{"formula": "wurtzite AlN", "sg": "#186", "case": "rhenium substituting for aluminum, charge +4, atom: N with 1 Re at 1.83 Å and 3 Al at 2.07 to 2.08 Å, 1.8 Å from the defect", "xc": "HSE06 ΔSCF on r2SCAN geometries", "remark": "such values missed their lab check", "N 1s XPS chemical shift relative to the defect-free host [eV]": 4.06}
{"formula": "(CH3)2NNH2* → CH3N(CH2)NH2* + H* on Ir(111) with 2.5 nm⁻² of preadsorbed N,N'-dimethylacetamidinate", "case": "1.61 nm² cell, Me-amd: N,N'-dimethylacetamidinate", "xc": "rev-vdW-DF2", "remark": "this method missed its lab check on clean surfaces' barriers", "reaction barrier measured from the adsorbed reactant [eV]": 0.76}
{"formula": "vacancy-compensated Mg-doped Pca2₁ Hf0.5Zr0.5O2, Mg on 6.25% of cation sites and vacancies on 3.12% of O sites", "case": "(001) film with ε_xx = ε_yy = -2% in the film plane, one Hf15Zr15Mg2O62 SQS supercell, homogeneous reversal via space group Pbcm, O atoms traversing the cation planes", "xc": "DFT (r2SCAN)", "remark": "the same calculation in r2SCAN+rVV10 missed its lab check; real films switch at far lower fields", "intrinsic coercive field from max. dE/dP along the path, forward switching [MV/cm]": 24.7, "E_c,int from the path's maximum slope, backward direction [MV/cm]": 14.3}
{"formula": "Ru", "sg": "#194", "case": "Sc in solid solution", "xc": "RPBE on r2SCAN geometries", "remark": "the same calculation in r2SCAN missed its lab check on differences between solutes", "equilibrium vacancy-mechanism diffusion activation energy Q, measured from its lowest-energy site [eV]": 4.34}
{"formula": "amorphous mixed oxide of indium, gallium and zinc in the atomic proportions 1:3:6", "case": "O atom (of a hydroxyl; neighbours Zn at 1.98 Å (which has 4 O), Zn at 2.15 Å (5 O), In at 2.33 Å (6 O); H at 0.983 Å; 0.98 Å from the defect) at interstitial H (charge +1; as a hydroxyl; nearest metals Zn at 2.4 Å, Zn at 2.4 Å, Zn at 2.5 Å, In at 2.8 Å and Ga at 2.8 Å)", "xc": "HSE06 on r2SCAN geometries", "remark": "such values missed their lab check; a learned potential made the glass; includes a lasting rearrangement of the glass", "¹⁷O quadrupolar coupling constant C_Q [MHz]": -5.11, "quadrupolar asymmetry parameter η_Q": 0.68}
{"formula": "OH-terminated m-HfO2(001) (7.6 bridging OH nm⁻²)", "case": "surface Hf atom (bonded to 6 O, and to F of the adsorbate; 1.1 Å below the adsorbate-free surface's top heavy atom) beside reacted hexafluorobutadiene (turned into C4HF6 (with H from the slab, on Hf and O)), areal coverage of 0.95 per square nanometer", "xc": "r2SCAN+rVV10", "remark": "other products may be lower", "shortest Hf–O bond [Å]": 2.02, "longest Hf–O bond length [Å]": 2.32, "hafnium–fluorine bond distance to the adsorbate [Å]": 2.45}
{"formula": "N at the coincidence-site interface joining Cu(001) to TiN(001)", "case": "substitutional on Cu (1.6 Å from the interface plane, one solute per 0.83 nm²), 13:9 commensurate cells, misorientation 33.7°, TiN strains 1.5% and 1.5%", "xc": "DFT (r2SCAN)", "remark": "not checked against measurements; an idealized interface, with no sites tried inside the TiN", "impurity segregation energy, bulk Cu interstitial site as zero (negative = exothermic segregation) [eV]": -1.25}
{"formula": "clean tantalum (110) surface", "case": "ordered monolayer of the amine C12H27N (R-NH2 → RNH2*, R = dodecyl), 5.21 molecules per square nanometre, with 2 in the computational cell", "xc": "BEEF-vdW on rev-vdW-DF2 geometries", "remark": "not checked against measurements", "per-molecule reaction energy ΔE_r (from the uncoated surface and gaseous reactant, ΔE_r < 0 favorable) [eV]": -1.39, "surface work function prior to functionalisation [eV]": 5.01}
{"formula": "HfSiO4", "sg": "I41/amd", "case": "Si on Hf's site next to Ti on Hf's site, charge +1, spin 1/2, about C1 symmetry, nucleus: O with 1 Si at 1.64 Å and 2 Hf at 2.14 to 2.24 Å, 2.54 Å from the atom with the most spin", "xc": "hybrid DFT (HSE06)", "oxygen-17 hyperfine interaction tensor eigenvalue closest to zero [MHz]": -0.74, "¹⁷O A-tensor eigenvalue of intermediate magnitude [MHz]": -1.24, "¹⁷O HFC principal value A_ii (greatest in magnitude) [MHz]": -47.6, "core contribution to the ¹⁷O Fermi contact term [MHz]": 12.8}
{"formula": "wurtzite ZnO", "case": "lithium substituting for zinc neighboring silver substituting for zinc, charge 0, spin 1, about Cs symmetry, nucleus: Zn with 4 O at 1.95 to 2.01 Å, 3.26 Å from the atom with the most spin", "xc": "DD-PBE0 on HSE06 geometries", "remark": "the isotropic part lacks core polarization", "isotropic part of the zinc-67 hyperfine coupling [MHz]": -5.19, "⁶⁷Zn dipolar hyperfine coupling T (A∥ = a_iso + 2T) [MHz]": 0.60}
{"formula": "amorphous indium zinc oxide with an atomic In:Zn ratio of 1:3", "case": "O atom (bonded to 2 In and 1 Zn; 2.70 Å from the defect) at an O vacancy holding one H (charge -1; as H on metal; the missing O was bonded to 3 In and 1 Zn; nearest metals In at 1.6 Å, In at 2.0 Å, Zn at 2.3 Å, In at 2.7 Å and In at 3.6 Å)", "xc": "DFT (r2SCAN)", "remark": "such values missed their lab check; a learned potential made the glass; it may ionize in a larger cell; metals trap two of the electrons, and in HSE06 such forms are almost never as stable as charge +1; the sign means little, as η is near 1", "¹⁷O quadrupolar coupling constant C_Q [MHz]": 2.93, "quadrupolar asymmetry parameter η_Q": 0.97}
{"formula": "interfacial Rh in the Cu(111)/Si3N4(0001) coincidence interface (beta polymorph of Si3N4)", "case": "one solute per 0.50 nm² of interface, lattice-matched at 9:1 surface cells with a 0° twist, mismatch strain of -0.3% and -0.3% taken up by Si3N4", "xc": "RPBE", "remark": "the same calculation in r2SCAN missed its lab check; an idealized interface, with no sites tried inside the Si3N4; the conductor would break within itself first; the fracture surfaces are metastable", "change in Griffith work of interfacial separation per solute atom (Rice-Wang, negative if embrittling), solute on the copper fracture surface [eV]": 0.34}